Calculations on the N_{C} defect (site 2 of 3) in Mo₄Ti₃HfC₈ [P-1] (substitution level 1/24) with DFT-PBEsol yield a ΔE_sub of -1.5 eV.

With SevenNet-l3i5 (machine-learned potential), we obtain for the P_{O} defect (site 2 of 4) in TiCaGe₂O₇ [C2] (substitution level 1/21) a ΔE_sub of 5.2 eV.

Calculations on Sr substituting for Bi (site 2 of 2) in GeBi4Te7 [P-3m1] (1 in 16) with vdW-DF3-opt2 (remark: doubtful: it includes the strain energy of another functional's geometry) yield a ΔE_sub of -2.3 eV.

Calculations on the Ni_{Fe} defect in cubic FeBaO₃ (substitution level 1/7) with hybrid DFT (HSE06) (remark: doubtful: the cells may differ in a second way, such as a distortion that only some of them made, so their differences needn't come from the stated change) yield a ΔE_sub of 1.9 eV.

Calculations on B on the Zn site (site 2 of 3) in ordered Cd<sub>0.5</sub>Zn<sub>0.5</sub>S<sub>0.5</sub>Se<sub>0.5</sub> [Pmm2] (1 of 6 replaced) with r²SCAN+D4 yield a ΔE_sub of 3.4 eV.

With hybrid DFT (HSE06), we obtain for the Ga_{Zn} defect in antiperovskite ZnNi₃C (substitution level 1/8) (remark: doubtful: it includes the strain energy of another functional's geometry) a ΔE_sub of -0.5 eV.

Calculations on Cu substituting for Zn in Pd5Zn2Si [Pbam] (1 in 8) with hybrid DFT (HSE06) (remark: doubtful: it includes the strain energy of another functional's geometry) yield a ΔE_sub of 0.9 eV.

Calculations on In substituting for Ge (site 1 of 2) in LaGe2TaO8 [I-4] (1 in 4) with DFT-PBEsol yield a ΔE_sub of 1.8 eV.

With r²SCAN+SOC, we obtain for the Zr_{W} defect (site 1 of 2) in Co₁₂W₂TaTi [Amm2] (substitution level 1/4) (remark: doubtful: it includes the strain energy of another functional's geometry) a ΔE_sub of -0.4 eV.

Calculations on the Cu_{Fe} defect in oP10-iron tetraboride (substitution level 1/8) with DFT (r2SCAN) yield a ΔE_sub of 2.7 eV.

With r²SCAN+rVV10, we obtain for the Ni_{Cu} defect in Cd₂Cu₂Ba₂S₅ [C2/m] (substitution level 1/6) a ΔE_sub of 0.4 eV.

With r²SCAN+rVV10, we obtain for the O_{Se} defect in copper zinc tin selenide [I-42m] (substitution level 1/16) a ΔE_sub of -0.5 eV.